Simulation summary

the reaction AlClF* → AlCl* + F* on Al/Rh-terminated RhAl(110) by rev-vdW-DF2 (remark: this method missed its lab check) → activation barrier from the adsorbed reactant 0.84 eV
alpha-Ge, Fe in an interstitial position by HSE06 hybrid DFT (remark: a lower state may be missing; a further charge may be stable; this method missed its lab check) → highest stable charge 1 e, lowest stable charge 0.00 e
hafnon (HfSiO$_4$), defect pair of the Hf vacancy and H in an interstitial position, lowest-energy structure taken separately for each charge by DD-r²SCAN (remark: not checked against measurements) → relaxation volume (charge -3, Fermi level at the valence band top) 8.8 Å³, relaxation volume (charge -3, Fermi level at the conduction band bottom) -2.9 Å³, slope of the formation energy with tensile biaxial strain in the (001) plane (charge -3, Fermi level at the valence band top) -97 meV/%, slope of the formation energy with tensile strain under uniaxial stress along [100] (charge -3, Fermi level at the valence band top, minimum over orientations) -53 meV/%, slope of the formation energy with tensile strain under uniaxial stress along [100] (charge -3, Fermi level at the valence band top, maximum over orientations) -39 meV/%
water-induced Si–Si bond scission in the Si(OH)$_3$-SiH$_3$ cluster model of silicon in aqueous solution, no further explicit waters, etchant at 1 mol/L, direct path with no adduct by DLPNO-CCSD(T)/CBS//B3LYP-D4 plus ωB97M-V/SMD solvation (remark: this method missed its lab check) → Gibbs energy of the reactant complex relative to the separated reactants (25 °C) 8.6 kJ/mol, Gibbs energy of the transition state relative to the separated reactants (Si-O forms, Si-Si breaks and H transfer, 25 °C) 159.5 kJ/mol, Gibbs energy of the product complex relative to the separated reactants (25 °C) -97.0 kJ/mol
cyclo[C(CH$_3$)CH$_2$CH$_2$CH$_2$CH$_2$]_ads → cyclo[C(CH$_3$)CH$_2$CH$_2$CH$_2$CH]_ads + H_ads at the iridium (111) surface by harmonic transition-state theory on rev-vdW-DF2 (remark: this method missed its lab check on barriers) → log10 of the forward rate constant in s⁻¹ (200 °C) 9.8, log10 of the forward rate constant in s⁻¹ (300 °C) 10.4, log10 of the forward rate constant in s⁻¹ (400 °C) 10.8, log10 of the backward rate constant in s⁻¹ (300 °C, per site at unit coverages) 6.0
single Ni adatom on α-cristobalite SiO2(101) with 4.9 single silanols per nm², without surface reaction by r²SCAN+rVV10 (remark: this method missed its lab check) → binding energy against the free atom (positive if bound) 1.18 eV
amorphous In-Ga-Zn-O (In:Ga:Zn = 1:1:2), H atom (neighbours Zn at 1.67 Å (which has 3 O), In at 1.88 Å (5 O); nearest O at 2.73 and 2.83 Å) at an O vacancy holding one H (charge -1; as H on metal; the missing O was bonded to 3 In and 1 Zn; nearest metals Zn at 1.9 Å, In at 2.2 Å, In at 2.6 Å, In at 3.1 Å and Zn at 3.7 Å) by r2SCAN meta-GGA (remark: such values missed their lab check, which had only other elements; a learned potential made the glass; metals trap two of the electrons, and in HSE06 such forms are almost never as stable as charge +1; includes a lasting rearrangement of the glass) → quadrupole coupling C_Q of ²H 0.071 MHz, field-gradient asymmetry η 0.22
95° ($\bar{1}$ $\bar{1}$ 0)/($\bar{1}$ 0 1) asymmetric grain boundary in FeB-type TiSi by r²SCAN + Landauer transport (remark: this method missed its lab check on pure metals' clean boundaries; may depend on the cell's size; may not be converged) → specific resistance 5.84 fΩ m², mean electron reflection probability (incident from the (-1 -1 0) grain) 59.2 %, mean electron reflection probability (incident from the (-1 0 1) grain) 57.8 %, Landauer conductance per area 0.1002 ×10¹⁵ S/m²
gas-phase reaction MoCl$_4$ + HCOOH → Mo(HCOO)Cl$_3$ + HCl by PBE0-D3(BJ)//ωB97X-D3(BJ) (remark: the same calculation in ωB97M-V missed its lab check on transition metals' reaction enthalpies) → reaction enthalpy at 298 K 19.3 kJ/mol
wurtzite AlN alloyed with Sc at 25% of the cation sites, (0001) film biaxially strained by -1%, one Al$_{36}$Sc$_{12}$N$_{48}$ SQS, P reversal in 48 f.u., lowest path found, path unconstrained by HSE06 on r²SCAN+rVV10 geometries → computed band gap (at the transition state) 4.65 eV
P21/c monoclinic phase of ZrO$_2$ with Ca dopants at 3.12% of cation sites and charge-neutralizing O vacancies at 1.56% of sites, 0 GPa, Zr$_{31}$CaO$_{63}$ quasirandom supercell, single configuration by r²SCAN+rVV10 → effective coordination number of Ca 5.9, mean bond length of Ca 2.273 Å, effective coordination number of Zr 6.6, mean bond length of Zr 2.139 Å, effective coordination number of O 3.4, mean bond length of O 2.142 Å
alpha-Ga$_2$O$_3$ [R$\bar{3}$c, #167], substitutional Ge impurity at the Ga site, at the chemical-potential limit giving the lowest formation energy, Δμ(Ge) = 0 eV, Δμ(Ga) = -0.97 eV (elemental references) by r²SCAN with HSE06 band edges + a hydrogenic model with r²SCAN's band mass (remark: not checked against measurements) → formation energy with Fermi level at valence band top (charge 0) 1.57 eV
Cu [Fm$\bar{3}$m, #225], Ru impurity on the (100) surface, Ru adatom at the step of unreconstructed vicinal (9 $\bar{1}$ 1), 11.4 Å wide terraces, one Ru every 7.6 Å along the [011] step direction by r²SCAN+rVV10 on rescaled PBEsol geometries (remark: relaxed with another moment than this method's) → magnetic moment of Ru 2.0 μB
gaseous zirconium tetrafluoride (ZrF4), Zr atom (bonded to 4 F), free molecule by PBEsol ΔSCF on r²SCAN+rVV10 geometries (remark: its lab check passed, but lacked some of these elements; less sure for a transition metal in a compound) → core-level Zr 3d5/2 binding-energy shift (relative to Zr bonded to 4 Cl in gaseous ZrCl4) 1.35 eV
amorphous InGaZnO4 of low density (4.75 g/cm³), O atom (bonded to 1 In and 2 Ga; 2.45 Å from the defect) at an O vacancy (charge +2; the missing O was bonded to 3 In; nearest metals In at 2.2 Å, In at 2.3 Å, In at 2.6 Å, Ga at 3.3 Å and Zn at 3.7 Å) by r2SCAN meta-GGA (remark: not checked against measurements; a learned potential made the glass; includes a lasting rearrangement of the glass; without the cell's charged background, about 0.2 eV higher per unit of positive charge; with the core hole its sign may differ) → initial-state O 1s binding-energy shift (relative to its element's mean in the defect-free film) 0.12 eV, initial-state O 1s binding-energy shift (relative to the same atom without the defect) -0.34 eV
N(ads) on the Ru (0001) facet, least tightly bound of 6 adsorbed N per cell (10.5 per nm²), on its energetically most favorable site, with the others kept on the surface by rev-vdW-DF2 (remark: metastable, as a structure with two adatoms bonded lies lower) → largest displacement of a host atom (in the cell, from all its N atoms together) 0.12 Å, strain energy of the host lattice (in the cell, from all its N atoms together) 0.71 eV